First-principles data

PW91 run on PbZn4S5 (R3m) finished: E_f = -0.71 eV atom⁻¹
AM05 run on zinc-blende CdSe (F-43m) finished: ν (Hill average) = 0.353, polycrystalline longitudinal sound velocity = 3.555 km/s, shear sound speed (polycrystalline) = 1.696 km/s, Debye characteristic temperature from elastic data = 185.7 K [experiment: CdSe (P63mc): Poisson's ratio = 0.37, longitudinal speed of sound = 3.63 km/s, transverse speed of sound = 1.59 km/s, Debye temperature = 181 K]
PBE0@PBE run on In2Ga2SSe3 (P3m1), -1% biaxial strain in the (0001) plane finished: calculated minimum direct band gap = 1.954 eV
r2SCAN run on LaLuAl2O6 (P-3m1) finished: a-axis length = 3.541 Å, unit cell dimension c = 11.40 Å, volumetric mass density = 6.220 g/cm3, mean NN distance = 1.939 Å, minimum first-shell coordination distance d_min of Al = 1.775 Å, distance from Al to its farthest first-shell neighbor = 1.795 Å